- clean (110) surface of molybdenum, reaction MoO2(acac)2 → C10H13MoO6* + H* (by C-H scission; MoO2(acac)2 = bis(acetylacetonato)dioxomolybdenum) at a full inhibitor layer of bis(dimethylamino)dimethylsilane (bound by SiMe2(NMe2)2 → SiC6H17N2* + ½ H2; 2.0 per nm²), less one molecule per cell,, 1.54 nm² surface unit cell: r2SCAN+rVV10 transition-state C–H distance (reacting atoms) 1.61 Å, transition-state H–Mo distance (reacting atoms) 1.87 Å, transition-state C–Mo distance (reacting atoms) 2.47 Å